crystal	symmetry	system	theory	remark	result
MgMn2Te4	I41/amd	-	r2SCAN	-	N(E) within ~0.4 eV of EF 0.381 states/eV per atom; spin polarisation near the Fermi level 95.60 %; maximum spin magnetic moment on a single atom 4.248 Bohr magnetons
trigonal Co4PdNi(11-20)	P3m1	7.6 Å slab	PBEsol	-	work function Φ 4.59 eV
ZrTiB	Cm	-	optB88-vdW	-	N(E) within ~0.4 eV of EF 0.870 states/eV per atom
6H-PbI2	P3m1	sheet, 1 layer	r²SCAN+D3(BJ)	-	average nearest-neighbor distance 3.246 Å; height difference Δz between the highest and lowest atoms 3.765 Å; lattice parameter a 4.580 Å
tetragonal K2CdSnS4(100)	I-42m	15.4 Å slab	HSE06	-	electron affinity (EA) 3.38 eV
rhombohedral Cs5CuSb2	R-3m	-	HSE06	-	volume per atom 45.5 Å³ per atom
monoclinic Mg3Cd3S2Se4	Cm	Sb replacing Se (site 2 of 4), sublattice concentration 1/12	r²SCAN+D3(BJ)	-	theoretical largest energy gap near the Fermi level 0.799 eV; theoretical energy separation between the highest filled and lowest empty states 0.353 eV
cubic Ti4Cu3O12	Im-3	neutral O self-interstitial, 38-atom host supercell	HSE06	-	N(E) within ~0.4 eV of EF 0.268 states/eV per atom
monoclinic Ta4Mo3(100)	C2/m	10.1 Å slab	LDA	-	work function Φ 3.89 eV
tetragonal Mg2RhAu(110)	P4/mmm	13.7 Å slab	r2SCAN	-	surface energy 1.30 J m⁻²
tetragonal SrZn2GeSi(100)	I4mm	4.3 Å slab	PBEsol	-	surface energy 0.94 J m⁻²
Heusler ScNi2Ga(110)	-	6.3 Å slab	HSE12s	-	N(E) within ~0.2 eV of EF 0.547 states/eV per atom
Al3PAsSb	C2221	Sn substituting for Al (next to 2 P and 2 Sb), 1 in 12	PET-MAD-S 1.6 (machine-learned potential)	-	ΔE_sub 1.02 eV
trigonal RbMgSbBr6	P312	Te replacing Br, 5.56% Te doping	PBEsol	-	total spin magnetic moment of the cell 1 Bohr magnetons; maximum spin magnetic moment on a single atom 0.451 Bohr magnetons
AlB2-type YB2	P6/mmm	K substituting for Y, 1 in 8	HSE06	-	N(E) within ~0.4 eV of EF 0.236 states/eV per atom
rhombohedral Sb12P2Se14Te7	R3	widely separated impurity pair	r²SCAN+D3(BJ)	-	pair interaction energy E_int (negative values indicate attraction) 0.159 eV
hexagonal SrAuAs	P63/mmc	-	HISS	-	theoretical energy separation between the highest filled and lowest empty states 0.035 eV
MoCo2Pt	-	(100) thin film, with a thickness of about 7 Å	TM	-	net spin moment 0.56 μ_B/atom
monoclinic Cu3ScIn2O6	C2/m	-	PBEsol	-	formation energy -1.55 eV per atom
MgNi5AsP	C2/c	-	HSE06	-	theoretical electronic band gap 0.00 eV
tetragonal Cr5Rh	P4/mmm	-	MVS	doubtful	N(E) within ~0.4 eV of EF 0.727 states/eV per atom; spin polarisation near the Fermi level 71.08 %; maximum spin magnetic moment on a single atom 3.067 Bohr magnetons
NiAs-type TiS	-	O replacing S, sublattice concentration 1/18	LDA	-	N(E) within ~0.4 eV of EF 0.644 states/eV per atom
tetragonal Ti6C2O(001)	P42/mnm	13.7 Å slab	PBEsol	-	surface energy 3.35 J m⁻²
hexagonal SrCa5Se6	P-62m	-	HSE06	-	formation energy -2.07 eV per atom